First-principles data

r2SCAN+rVV10 gives a surface O atom (bonded to 3 Mo, and to Ti of the adsorbate; 0.1 Å above the adsorbate-free surface's top heavy atom; one of 2 alike) beside intact adsorbed Ti(NMe2)4 on Mo(110), with half a layer of O in threefold hollows (2×1) (coverage 0.89 per nm²) (remark: at best metastable, as a reacted form is lower) a minimum bond distance r_min(O–Mo) of 2.05 Å, a maximum O–Mo bond length of 2.18 Å and an O–Ti(ads) bond length of 2.30 Å.